At the SevenNet-0 (machine-learned potential) level, Ga substituting for Zn (site 1 of 3) in CdHg2Zn3S6 (P3m1) (1 in 12) shows a substitution energy of 0.2 eV.
According to HSE, substitutional Na on the vanadium site in zircon-type lutetium orthovanadate (I41/amd) (1 in 6) has a substitution energy of 13.6 eV.
According to r²SCAN, substitutional Pd on the Hf site in hexagonal hafnium diboride (1 in 8) has a substitution energy of 5.0 eV.
According to rev-vdW-DF2, substitutional vanadium on the Ta site in tetragonal HfZrTa2Ge2 (I4mm) (1 in 10) (remark: doubtful: it includes the strain energy of another functional's geometry) has a substitution energy of -0.2 eV.
At the rMS-RPBEl level, substitutional Bi on the Sb site in double perovskite Ba2YSbO6 (Fm-3m) (1 in 4) (remark: doubtful: it includes the strain energy of another functional's geometry) shows a substitution energy of 2.9 eV.
At the HSE level, substitutional I on the Se site (next to 1 Ca and 3 Mo) in Chevrel phase CaMo6Se8 (1 in 16) (remark: doubtful: it includes the strain energy of another functional's geometry) shows a substitution energy of 0.7 eV.
At the MS-PBEl level, substitutional Zr on the Hf site in orthorhombic HfNb2P (Cmcm) (1 in 6) (remark: doubtful: it includes the strain energy of another functional's geometry) shows a substitution energy of -0.1 eV.
According to MACE-MPA-0 (machine-learned potential), substitutional P on the Sn site in LiNbO3-type zinc metastannate (R3c) (1 in 8) has a substitution energy of 1.1 eV.
According to r²SCAN, substitutional Pb on the Sn site in hexagonal YZnSn (P63/mmc) (1 in 12) has a substitution energy of 0.4 eV.
At the PET-MAD-S 1.6 (machine-learned potential) level, substitutional Ru on the Ti site in h-TiAl2 (1 in 12) shows a substitution energy of 0.3 eV.
At the r²SCAN level, substitutional Si on the P site in tetragonal GaBP2 (P-4m2) (1 in 16) shows a substitution energy of 1.4 eV.
According to HSE, substitutional Cd on the Ag site (14-fold site) in tetragonal Ca2ScAg3 (P4/mmm) (1 in 12) has a substitution energy of 0.0 eV.
According to PET-OMat-S (machine-learned potential), substitutional Mg on the Zr site in tetragonal dizirconium silicide (Zr2Si) (I4/mcm) (1 in 16) has a substitution energy of 1.5 eV.
At the r²SCAN level, substitutional Pb on the Fe site (site 2 of 2) in monoclinic RbKFe2Se4 (C2) (1 in 8) shows a substitution energy of 1.4 eV.
According to HSE, substitutional Gd on the Y site in tetragonal yttrium disilicide (1 in 10) (remark: doubtful: it includes the strain energy of another functional's geometry) has a substitution energy of 0.1 eV.
According to r2SCAN+D3(BJ), Cd substituting for Zn in CaRhZn (C2/m) (1 in 12) (remark: doubtful: it includes the strain energy of another functional's geometry) has a substitution energy of 0.4 eV.
At the GGA-PBEsol level, substitutional Bi on the Te site (4-fold site) in triclinic Cd3Hg3Se2Te4 (P1) (1 in 8) shows a substitution energy of 1.1 eV.
According to BEEF-vdW, substitutional Ag on the Co site in L12 TaCo3 (Pm-3m) (1 in 24) has a substitution energy of 1.8 eV.
At the r²SCAN level, substitutional Au on the Cd site in monoclinic AgCdInSe3 (Cm) (1 in 6) (remark: doubtful) shows a substitution energy of 1.9 eV.
According to optB88-vdW, substitutional Ba on the Rb site in tetragonal ordered Cs0.75Rb0.25Br (I4/mmm) (1 in 5) (remark: doubtful: it includes the strain energy of another functional's geometry) has a substitution energy of 1.0 eV.
According to SevenNet-0 (machine-learned potential), substitutional Bi on the Se site (site 2 of 3) in hexagonal La3CuSiSe7 (P63) (1 in 14) has a substitution energy of 2.7 eV.
According to r²SCAN, substitutional Se on the Br site in tetragonal Zn2PBr (P-4m2) (1 in 8) has a substitution energy of 1.1 eV.
At the SCAN+rVV10 level, Zn substituting for Cu in Cu2GeS3 (Imm2) (1 in 10) (remark: doubtful: it includes the strain energy of another functional's geometry) shows a substitution energy of -0.4 eV.
According to r2SCAN+SOC, substitutional Pt on the Te site (site 3 of 5) in rhombohedral Ga7Te10 (R32) (1 in 20) (remark: doubtful: it includes the strain energy of another functional's geometry) has a substitution energy of 1.1 eV.
At the MACE-MPA-0 (machine-learned potential) level, Sb substituting for Ge (site 4 of 4) in Sn5Ge7 (P-4m2) (1 in 14) shows a substitution energy of 0.2 eV.
According to GGA-PBEsol, substitutional Zr on the Ta site in cubic ScTaRuIr (F-43m) (1 in 8) has a substitution energy of -0.9 eV.
At the rMS-RPBEl level, substitutional N on the O site (1-fold site) in trigonal BaSrS2O8 (P-3m1) (1 in 24) (remark: doubtful: it includes the strain energy of another functional's geometry) shows a substitution energy of 5.2 eV.
At the r2SCAN+SOC level, substitutional Li on the Mg site in tetragonal MgZnGaAl2 (I4mm) (1 in 5) shows a substitution energy of -0.4 eV.
According to r²SCAN, substitutional Ag on the Cu site in monoclinic Cu2B2SSe3 (C2) (1 in 8) has a substitution energy of 0.7 eV.
At the r2SCAN+rVV10 level, Ni substituting for In in In2Ge2O7 (Fd-3m) (1 in 8) shows a substitution energy of 3.5 eV.
According to rev-vdW-DF2, substitutional Cd on the Ta site in 2H-tantalum(IV) sulfide (P63/mmc) (1 in 8) (remark: doubtful: it includes the strain energy of another functional's geometry) has a substitution energy of 4.3 eV.
At the r2SCAN+D3(BJ)-ATM level, P substituting for S in Sc4ZnS2 (P21/m) (1 in 8) (remark: doubtful: it includes the strain energy of another functional's geometry) shows a substitution energy of 1.1 eV.